Computed values

| formula | symmetry | case | functional | remark | result |
|---|---|---|---|---|---|
| Cl-loss channel forming MoBr⁻ in DEA to gaseous MoClBr | - | - | CCSD(T)//ωB97X-D3(BJ) | not checked against measurements | 0 K thermochemical limit for the reaction 2.52 eV |
| rutile-phase TiO2 with 1 substitutional Ge on the Ti sublattice per 8-formula-unit supercell | - | pseudomorphic (110) layer on IrO2, SG Cm, ideal rutile axes a ≤ b, monodomain, 0 K, const. strain | DFT (PBEsol) | the same calculation in r2SCAN+rVV10 missed its lab check; for one orientation of the dopants; the cell is polar, so this may be a frozen ferroelectric's response; undoped rutile TiO2 comes out much too soft | lowest principal static dielectric constant 108; intermediate principal value of the static permittivity tensor 109; largest principal static dielectric constant 148 |
| rhombohedral ZnInGaO4 | R3m | As_Ga, ordered approximant, net defect charge +2 e, 1×10²⁶ defects/m³, e-ph scattering omitted | PBEsol (partly with r2SCAN force constants) + T-matrix and Boltzmann transport | the same calculation in r2SCAN missed its lab check on dopants that give free carriers; the defect's scattering is probably a little low; the real, disordered material conducts heat much less well | average inverse relaxation time for phonon-defect scattering at 0.5 THz (force-constant change ΔK only) 0.012 ns⁻¹; average inverse relaxation time for phonon-defect scattering at 1 THz (force-constant change ΔK only) 0.15 ns⁻¹; average inverse relaxation time for phonon-defect scattering at 1.5 THz (force-constant change ΔK only) 0.66 ns⁻¹; average inverse relaxation time for phonon-defect scattering at 2 THz (force-constant change ΔK only) 2.2 ns⁻¹; average inverse relaxation time for phonon-defect scattering at 3 THz (force-constant change ΔK only) 22 ns⁻¹; average inverse relaxation time for phonon-defect scattering at 4 THz (force-constant change ΔK only) 39 ns⁻¹ |
| one O atom on free-standing pristine monolayer 1H-MoS2 | - | at the transition state for passing through | r2SCAN+rVV10 | bonds of the sheet break open | vertical distance from the central plane of the sheet 0.79 Å; O Bader charge -0.96 e; magnetic moment in the PAW sphere of O 0.00 μB; distance from the guest O to the nearest Mo atom in the sheet 1.94 Å; largest atomic shift in the 2D host lattice 0.74 Å; strain energy of the sheet 2.92 eV |
| O vacancy near the SiO2/4H-SiC interface on the polar basal-plane faces | - | 0.7 Å into the amorphous SiO2 from interface 2, the C face, (000-1), of 4H-SiC against SiO2, at a site bonded to 1 C + 1 Si | HISS | one site in one model; a metastable level in HSE06; the defect moves or rebonds away from this site; the same calculation in HSE06 missed its lab check | thermodynamic transition level ε(-1/-2) relative to the 4H-SiC valence band maximum 3.58 eV |
| gas-phase dissociative electron attachment e⁻ + SiH3(StBu) → SiH3⁻ + StBu | - | - | ωB97M-V//ωB97X-D3(BJ) | not checked against measurements | 0 K thermochemical limit for the reaction 2.20 eV |
| Cu/Nb(2 ML)/Mo(110) (single adatom, pseudomorphic film) | - | - | transition-state theory on RPBE with r2SCAN+rVV10's prefactor | not checked against measurements; the added element's arrangement is assumed | surface-diffusion hop rate per path, lowest-barrier direction, 25 °C 2.8e+08 s⁻¹; surface-diffusion hop rate per path, lowest-barrier direction, 100 °C 1.5e+09 s⁻¹; surface-diffusion hop rate per path, lowest-barrier direction, 250 °C 1e+10 s⁻¹; surface-diffusion hop rate per path, lowest-barrier direction, 400 °C 2.9e+10 s⁻¹ |
| bare W(100) | - | one impact of a neutral 15 eV He atom, incident along the normal, on a line that passes 1.29 Å from W at the top and 1.64 Å from W at the top, slab at 0 K, depths below the host's highest atom, negative above it | r2SCAN molecular dynamics | one trajectory, not a mean | kinetic energy of the substrate at t = 0.5 fs 0.00 eV; kinetic energy of the substrate at t = 2.9 fs 0.00 eV; kinetic energy of the substrate at t = 5.4 fs 0.00 eV; kinetic energy of the substrate at t = 7.8 fs 0.00 eV; kinetic energy of the substrate at t = 10.5 fs 0.01 eV; kinetic energy of the substrate at t = 13.7 fs 0.12 eV |
| [Zr(OH)4(H2O)2](aq) + C3H6O3(aq) = [Zr(C3H4O3)(OH)2(H2O)3](aq) + H2O | - | ligand, in any protonation state: L-lactate | ωB97M-V/SMD//B3LYP-D4 with 12 explicit outer waters plus a DLPNO-CCSD(T) correction found without them | not checked against measurements, and ωB97M-V/SMD's mean absolute error on binding constants is 1.8 log units | log_10 K (25 °C) 10.7 |
| amorphous Ta2O5 with 4.7 OH groups/nm² | - | surface O atom (bonded to 2 Ta; 3.0 Å below the surface's top heavy atom; one of 10 alike) | r2SCAN+rVV10 | one small patch, and a learned potential made the glass; the surface is metastable, as it has a lower form | shortest O-Ta bond distance 1.91 Å; maximum O–Ta bond length 1.98 Å |
| Hf(NEtMe)4 adsorbed on Ru(0001), with a full layer of H in fcc hollows | - | coverage 0.63 per nm², reacted: HfC12H33N4 (with H from the surface, unbound) | rev-vdW-DF2 | not checked against measurements; other products may be lower | adsorption energy with surface reaction, referenced to the gas-phase molecule (exothermic negative) -1.36 eV |
| neutral Cl atom interacting with a neutral Ba atom in vacuum | - | most stable electronic state found within the spin-unrestricted approach | scalar-relativistic MP2 | unlike r2SCAN's | net number of unpaired spins at a separation of 1.3 Å 1 |
| amorphous La2O3 | - | reaction La-O + HF → La-F + H-O of one molecule with one La-O bond, at one 2.36 Å bond picked for a low transition state, with the attacked La bonded to 6 O, and the leaving O to 3 La at angles of 106° and 106° to the bond, in the product | r2SCAN+rVV10 | a learned potential made the glass; other bonds change too; the molecule falls apart with no barrier; the attacked bond doesn't fully break | Bader charge on La at the site of attack 2.07 e; partial charge (Bader) on the leaving O -1.39 e; atoms-in-molecules (AIM) net charge of the molecule's fluorine -0.84 e; net atomic charge of the transferred H from Bader analysis 0.62 e |
| amorphous mixed oxide of indium, gallium and zinc in the atomic proportions 5:1:3 | - | Ga atom (bonded to 4 O at 1.83 to 1.90 Å), pristine structure from quench run 2 | r2SCAN with semicore states | such values missed their lab check; a learned potential made the glass | ⁷¹Ga quadrupolar coupling constant C_Q 18.6 MHz |
| gas-phase reaction B(OEt)3 → B(OEt)2 + OEt | - | - | ωB97M(2)//PBE0-D3(BJ) | not checked against measurements | BDE_298 565.3 kJ/mol |
| polar Pca2₁ phase of HfO2 with 3.12 cat.% Sc and 3.12 cat.% Ta | - | no applied stress, one SQS realization with cell contents Hf30ScTaO64 | HSE06 on r2SCAN+rVV10 geometries | not checked against measurements | theoretical energy gap (counting any defect levels) 5.36 eV |
| CH3CHCH2(a) → CH3CHCH(a) + H(a) on the Co(0001) facet | - | - | RPBE//rev-vdW-DF2 | - | activation energy from the adsorbed reactant 0.58 eV; apparent activation barrier, referenced to the gas-phase reactant 0.51 eV |
| adsorbate-free Si(100) with buckled Si-Si dimers in a p(2×2) arrangement | - | reacted TaCl5 (split into Cl4Ta (on Si) and Cl (on Si)), adsorbed at an areal density of 0.85/nm² | r2SCAN on r2SCAN+rVV10 geometries | other products may be lower | adsorption-induced vacuum level shift ΔE_vac (relative to the surface without adsorbate) -0.04 eV |
| defect complex of an oxygen vacancy and an added hydrogen atom near the a-HfO2/a-InGa3Zn2O8 heterointerface | - | within non-crystalline InGa3Zn2O8, 0.7 Å from interface no. 1 | HISS | one site in one model; the passivant doesn't stay bonded at the defect; not checked against measurements | energy released on binding a free H atom, with the Fermi level at the conduction-band minimum of amorphous InGa3Zn2O8 2.61 eV |
| amorphous mixed oxide of indium, gallium and zinc in the atomic proportions 1:1:4 | - | Zn atom (bonded to 4 O; 3.21 Å from the defect) at an O vacancy holding two H (charge +2; as one H on metal and a hydroxyl; the missing O was bonded to 1 In and 3 Zn; nearest metals Zn at 1.9 Å, Zn at 2.0 Å, Zn at 2.4 Å, In at 2.6 Å and Ga at 3.1 Å) | HSE06 on r2SCAN geometries | such values missed their lab check; a learned potential made the glass; the sign means little, as η is near 1 | C_Q(⁶⁷Zn) -22.4 MHz |
| amorphous mixed oxide of indium, gallium and zinc in the atomic proportions 1:3:6 | - | Zn atom (bonded to 4 O at 1.97 to 2.06 Å), pristine structure from quench run 1 | r2SCAN meta-GGA | such values missed their lab check; a learned potential made the glass | C_Q(⁶⁷Zn) 22.4 MHz; asymmetry η_Q of the quadrupole coupling tensor 0.19 |
| cubic Al3Sc | Pm-3m | suspended (111)-oriented film, 1.18 nm in thickness,, slab of 5 atomic layers, ordered O adlayer (3.5 atoms/nm²) on the top surface | RPBE on rescaled r2SCAN geometries | not checked against measurements | adsorption energy per O atom relative to ½ O2 (negative = bound, no ZPE) -4.23 eV |
| neutral W atom interacting with a neutral Au atom in vacuum | - | most stable electronic state found within the spin-unrestricted approach | scalar-relativistic r2SCAN | - | expectation value of the total spin-squared operator S² at r = 1 Å 8.76; expectation value of the total spin-squared operator S² at r = 1.1 Å 8.76; expectation value of the total spin-squared operator S² at r = 1.2 Å 8.76; expectation value of the total spin-squared operator S² at r = 1.3 Å 8.76; expectation value of the total spin-squared operator S² at r = 1.4 Å 8.76; expectation value of the total spin-squared operator S² at r = 1.5 Å 8.77 |
| elementary step C2H2_ad → 2 CH_ad on Ir(111) with a C precoverage of 3.9 × 10¹⁴ atoms/cm² | - | slab area 1.03 × 10⁻¹⁴ cm² per cell | r2SCAN+rVV10//rev-vdW-DF2 | the same calculation in rev-vdW-DF2 missed its lab check on clean surfaces' barriers; the search may have missed a lower arrangement of the layer; the barrier may be far too high, as the top wasn't joined to the reactant; no saddle, as the path falls straight to the products | barrier along the proposed path, relative to the adsorbed reactant 0.85 eV; proposed-path peak energy vs. separately adsorbed products 1.07 eV |